Simulation summary

According to r2SCAN+rVV10, the reaction Mo(cht)(CO)3 → Mo(cht)(CO)2* + CO* (Mo(cht)(CO)3 = tricarbonyl(cycloheptatriene)molybdenum) at a full inhibitor layer of aniline (bound by aniline → C6H6N* + ½ H2; 4.5 per nm²) on bare TiN(100) (1.78 nm² cell) (remark: not checked against measurements; from a constrained structure, not a true saddle; the inhibitors move aside, over an unknown barrier) has an energy of the transition state with respect to the separated reactants of 4.28 eV, an ETS − EIS, with the adsorbed state as initial state (IS) of 4.80 eV and a shift of the transition-state energy by the inhibitor, inhibited less uninhibited surface, each at its best site of 5.34 eV.
At the ωB97M-V//r2SCAN+rVV10 level, the reaction [C6H5FN]* + HfCl4 → Cl* + [C6H5FN]HfCl3 at a full inhibitor layer of FC6H4NH2 (bound by FC6H4NH2 + OH* → C6H5NF* + H2O; 3.3 per nm²), less one molecule per cell, on amorphous HfO2 surface bearing 6.7 OH groups per nm² (A = 1.19 nm² per cell) (remark: not checked against measurements; from a constrained structure, not a true saddle; one patch of a glass that a learned potential made) shows an energy of the transition state with respect to the separated reactants of -1.31 eV and an ETS − EIS, with the adsorbed state as initial state (IS) of 1.72 eV.
According to r2SCAN+rVV10, the reaction Mo(PhEt)2 → C16H19Mo* + H* (by C-H scission; Mo(PhEt)2 = bis(ethylbenzene)molybdenum) at a full inhibitor layer of butanethiol (bound by BuSH → C4H9S* + ½ H2; 6.1 per nm²) on clean W(110) surface (A = 1.48 nm² per cell) (remark: not checked against measurements; a structure isn't fully relaxed; from a constrained structure, not a true saddle; the inhibitors move aside, over an unknown barrier) has an energy of the transition state with respect to the separated reactants of 5.65 eV, an ETS − EIS, with the adsorbed state as initial state (IS) of 6.22 eV and a shift of the transition-state energy by the inhibitor, inhibited less uninhibited surface, each at its best site of 9.55 eV.
According to optB88-vdW//r2SCAN+rVV10, the reaction RuCpEt(CO)2 → Ru(C5H5)Et(CO)* + CO* (RuCpEt(CO)2 = dicarbonyl(cyclopentadienyl)(ethyl)ruthenium) at a full inhibitor layer of butanethiol (bound by BuSH → C4H9S* + ½ H2; 6.1 per nm²), less one molecule per cell, on clean Cu(111) surface (A = 1.48 nm² per cell) (remark: not checked against measurements) has an energy of the transition state with respect to the separated reactants of 2.38 eV, an ETS − EIS, with the adsorbed state as initial state (IS) of 3.11 eV, a shift of the transition-state energy by the inhibitor, inhibited less uninhibited surface, each at its best site of 2.61 eV and a final-state energy with products adsorbed, relative to reactants at infinite separation of 2.20 eV.
According to rev-vdW-DF2//r2SCAN+rVV10, the reaction Ru(tmm)(CO)3 → C7H5O3Ru* + H* (by C-H scission; Ru(tmm)(CO)3 = tricarbonyl(trimethylenemethane)ruthenium) at a full inhibitor layer of hexafluoroacetylacetone (enol) (bound by Hhfac → C5HO2F6* + ½ H2; 2.5 per nm²) on clean Ru(0001) surface (A = 1.57 nm² per cell) (remark: not checked against measurements; the inhibitors move aside, over an unknown barrier) has an energy of the transition state with respect to the separated reactants of 1.20 eV, an ETS − EIS, with the adsorbed state as initial state (IS) of 1.56 eV, a shift of the transition-state energy by the inhibitor, inhibited less uninhibited surface, each at its best site of 4.23 eV and a final-state energy with products adsorbed, relative to reactants at infinite separation of 0.65 eV.